With GGA-PBE, we obtain for orthorhombic Zn2CaBa3N4 (Amm2) a calculated density of 4.936 g/cm^3, an average distance from each atom to its closest neighbor of 2.120 Å, a cell parameter a of 5.763 Å, a b-axis length of 5.806 Å, a lattice parameter c of 12.85 Å and an average distance between Ca and its 5 nearest neighbours of 2.791 Å.
Calculations on a sheet of monoclinic aluminium chloride (C2/m) (3 layers) with PBE+D3(BJ) yield a theoretical smallest valence-to-conduction band gap at the same k-point of 5.277 eV.
With r²SCAN, we obtain for the (010) face of orthorhombic Ir2TiWO8 (Immm) (9.7 Å film) a work function Φ of 5.64 eV.
Calculations on the (11-20) face of rhombohedral AlInS3 (R3c) (6.4 Å film) with LDA (remark: doubtful: it includes the strain energy of another functional's geometry) yield a γ_surf of 0.71 J/m².
Calculations on the (001) face of alpha-tin (5.0 Å film, hydrogen-capped) with revPBE yield a γ (relative to bulk and molecular H2) of 0.539 J/m².
Calculations on a neutral Te vacancy (V_Te) (next to 6 Sb) in rhombohedral GeSb2Se2Te2 (R3m) (28-atom cell, from the pure elements) with rev-vdW-DF2 yield a defect formation enthalpy ΔH_f of 1.57 eV.
Calculations on the (100) face of tetragonal cesium superoxide (4.5 Å film) with GGA-PBE yield a γ_surf of 0.17 J/m².
Calculations on the (100) surface of SrPbZrTiO6 (I-4) (5.7 Å film) with revPBE yield an electron affinity of 1.31 eV.
Calculations on a (101) film of FeNi (about 10 Å thick) with GGA-PBE yield a work function Φ of 4.96 eV.
With GGA-PBEsol, we obtain for orthorhombic zirconium digermanide (Cmcm) a D(E) averaged from about 0.2 eV below to about 0.2 eV above E_F of 0.250 states/eV per atom.
Calculations on a sheet of orthorhombic NaSbSeTe (Pmn21) (1 layer) with PBE+D3(BJ) yield a heat of formation of -0.47 eV per atom.
Calculations on the (001) face of tetragonal γ-lithium aluminum oxide (11.0 Å film) with GGA-PBEsol yield a valence band maximum below the vacuum level of 6.35 eV.
With GGA-PBE, we obtain for a sheet of Ga6TeS2Se3 an average distance from each atom to its closest neighbor of 2.462 Å, a thickness between the outermost atoms of 5.072 Å, a cell parameter a of 6.595 Å, an average distance between Te and its 3 nearest neighbours of 2.681 Å and an average distance between S and its 3 nearest neighbours of 2.389 Å.
Calculations on monoclinic Bi2Y2Se3Te3 (Cm) with LDA yield a hole effective mass (harmonic mean over directions) of 0.362 mₑ.
With PBE+D3(BJ), we obtain for In3Ga3S2Se4 (Cm) a hole effective mass (harmonic mean over directions) of 0.194 mₑ.
With GGA-PBEsol, we obtain for ScNbO4 (I41/a) a heat of formation of -3.17 eV per atom.
With vdW-DF-C09, we obtain for a sheet of hexagonal niobium diselenide (P63/mmc) (3 layers) a D(E) averaged from about 0.2 eV below to about 0.2 eV above E_F of 0.914 states/eV per atom.
With PBE+D3, we obtain for a neutral Sn vacancy (V_Sn) in trigonal SnGe6C (P3m1) (32-atom cell, from the pure elements) (remark: doubtful: it includes the strain energy of another functional's geometry) a defect formation enthalpy ΔH_f of 3.05 eV.
Calculations on the (001) face of monoclinic GeSiO4 (P21) (14.0 Å film) with GGA-PBEsol yield a theoretical smallest valence-to-conduction band gap at the same k-point of 2.679 eV.
With HSE06@PBE, we obtain for the (100) face of orthorhombic Zn3O2S (Imm2) (3.5 Å film) a theoretical band gap of 4.08 eV.
With GGA-PBEsol, we obtain for a neutral In vacancy (V_In) in tetragonal In2AgCuS4 (P-4m2) (32-atom cell) an average nearest-neighbor outward relaxation at the defect site of -0.210 Å and a maximum host-atom displacement of 0.315 Å.
With GGA-PBE, we obtain for a neutral Nb vacancy in YNbSi4 (Amm2) (30-atom cell) a D(E) averaged from about 0.4 eV below to about 0.4 eV above E_F of 0.320 states/eV per atom.
Calculations on tetragonal PbCs2GeI2Br4 (I4/mmm) with PBE+D3(BJ) (remark: doubtful: it includes the strain energy of another functional's geometry) yield a ΔH_mix relative to Cs2PbGeI6 (Fm-3m) and Cs2PbGeBr6 (Fm-3m) of 6.332 meV/atom.
Calculations on the (111) face of Cu3Au-type Pb3Na (11.2 Å film) with revPBE+D3(BJ) (remark: doubtful) yield a D(E) averaged from about 0.2 eV below to about 0.2 eV above E_F of 0.515 states/eV per atom.